Simulation summary

a (110)-oriented Sc4SbBi3 surface (P2/c) (film 10.6 angstroms in thickness) was studied in HISS (remark: doubtful), where its calculated direct gap Eg,dir equals 0.348 eV.
The (010) surface of AgAlTe2 (Pmn21) (8.8 Å film) was studied in HSE06, where its calculated direct gap Eg,dir equals 1.321 eV. Measurements on bulk AgAlTe2 (chalcopyrite, I-42d) find a band gap of 2.2 eV.
Within MS1, a (110)-oriented Ba3In2As4 surface (C2/m) (film 12.5 angstroms in thickness) is found to have a calculated direct gap Eg,dir of 0.981 eV.
Within LDA, RbK2I3 (Immm) is found to have a calculated direct gap Eg,dir of 3.495 eV.
Within r2SCAN+D4+SOC, CsAcTe2 (R-3m) is found to have a calculated direct gap Eg,dir of 2.272 eV.
Within HSE06+D3, a sheet of SnGeSe4 (P21/m) (1-layer slab) is found to have a calculated direct gap Eg,dir of 1.091 eV.
The (010) surface of In5PAsSb3 (Imm2) (6.7 Å film) was studied in HSE06, where its calculated direct gap Eg,dir equals 1.012 eV.
The (010) surface of Mg2CdTe3 (Cc) (6.8 Å film) was studied in HISS, where its calculated direct gap Eg,dir equals 3.159 eV.
LiLuTe2 (P-3m1) was studied in HSE06, where its calculated direct gap Eg,dir equals 2.726 eV and its hole effective mass (harmonic mean over directions) equals 0.299 m_e.
Within HSE03, strontium tellurate (C2/c) is found to have a calculated direct gap Eg,dir of 2.930 eV.
a (110)-oriented YAgS2 surface (C2/m) (film 11.5 angstroms in thickness) was studied in HISS+SOC, where its calculated direct gap Eg,dir equals 3.731 eV.
Within GGA-PBEsol, MgCdS2 (Pna21) is found to have a calculated direct gap Eg,dir of 2.192 eV.
a (001)-oriented RuSeTe surface (P213) (film 12.3 angstroms in thickness) was studied in HSE06, where its calculated direct gap Eg,dir equals 1.548 eV.
Within GGA-PBEsol, a (010) film of Cd2HgTe3 (~14 Å slab cut parallel to {110} of the cubic parent structure, with S occupying the outermost Te sites) is found to have a calculated direct gap Eg,dir of 0.502 eV.
Within LDA, a (100)-oriented sodium aluminum iodide surface (I-4) (film 10.7 angstroms in thickness) is found to have a calculated direct gap Eg,dir of 3.717 eV.
Within HSE06, a (010)-oriented Mg2ZrO4 surface (C2/m) (film 5.0 angstroms in thickness) is found to have a calculated direct gap Eg,dir of 2.186 eV.
a (010)-oriented KCl2 surface (C2/m) (film 8.6 angstroms in thickness) was studied in TPSS, where its calculated direct gap Eg,dir equals 2.450 eV.
The (010) surface of CaBiO2Cl (P21/m) (8.2 Å film) was studied in HSE06, where its calculated direct gap Eg,dir equals 4.407 eV.
Within HSE06, Mg2Cd2Se3Te (R3m) is found to have a calculated direct gap Eg,dir of 1.396 eV.
A sheet of zirconium tungstate (P-3m1) (2 layers thick) was studied in r2SCAN+D3(BJ), where its calculated direct gap Eg,dir equals 4.124 eV. As measured, bulk ZrW2O8 (P213) has a band gap of 4.0 eV (powder).
A (11-20) film of YTlGeBr6 (about 14 Å thick (on the ordered crystal's own axes)) was studied in HSE06, where its calculated direct gap Eg,dir equals 4.077 eV.
Within HISS+SOC, a (100)-oriented SnSi3 surface (Pmmn) (H-terminated 12.1 Å slab) is found to have a calculated direct gap Eg,dir of 1.892 eV.
A sheet of CoSeBr (C2/m) (2 layers) was studied in rVV10, where its calculated direct gap Eg,dir equals 0.625 eV.
Within HSE06+D3, SiSe2 (P-4m2) is found to have a calculated direct gap Eg,dir of 2.035 eV and a hole effective mass (harmonic mean over directions) of 0.699 m_e.